Relaxed structures from a DFT study of a free-standing 1.32 nm diameter [100] nanowire of ScAl (Pm-3m); 24 atoms per repeat

They can include metastable forms, forms that only their symmetry keeps from distorting, and reference structures, such as a clean host or a free molecule. Many lattices were held, and may come from another functional.

A wire (12 Al and 12 Sc atoms), relaxed in PBEsol:
24
Lattice="3.3735 0 0 0 24.5 0 0 -12.25 21.2176" pbc="T F F"
Sc 1.687 4.563 5.34
Sc 1.687 7.687 5.34
Al 0 2.925 6.822
Al 0 9.325 6.822
Al 0 6.125 7.084
Sc 1.687 1.241 8.515
Sc 1.687 11.009 8.515
Sc 1.687 4.384 8.739
Sc 1.687 7.866 8.738
Al 0 6.124 10.219
Al 0 -0.16 10.322
Al 0 12.41 10.322
Al 0 2.61 10.519
Al 0 9.64 10.519
Sc 1.687 4.584 11.943
Sc 1.687 7.667 11.943
Sc 1.687 0.966 12.307
Sc 1.687 11.284 12.307
Al 0 2.886 13.513
Al 0 9.364 13.513
Al 0 6.125 13.859
Sc 1.687 4.243 15.379
Sc 1.687 8.007 15.379
Al 0 6.125 16.654

A wire (12 Al and 12 Sc atoms, net moment 0.2 μB), relaxed in r2SCAN:
24
Lattice="3.3735 0 0 0 24.5 0 0 -12.25 21.2176" pbc="T F F"
Sc 1.687 4.547 5.3
Sc 1.687 7.703 5.3
Al 0 2.845 6.75
Al 0 9.405 6.75
Al 0 6.125 7.082
Sc 1.687 1.157 8.509
Sc 1.687 11.093 8.509
Sc 1.687 4.32 8.71
Sc 1.687 7.93 8.71
Al 0 6.125 10.148
Al 0 -0.22 10.362
Al 0 12.47 10.362
Al 0 2.543 10.545
Al 0 9.707 10.545
Sc 1.687 4.587 11.925
Sc 1.687 7.663 11.925
Sc 1.687 0.908 12.368
Sc 1.687 11.342 12.368
Al 0 2.884 13.514
Al 0 9.366 13.514
Al 0 6.125 13.881
Sc 1.687 4.226 15.423
Sc 1.687 8.024 15.424
Al 0 6.125 16.687
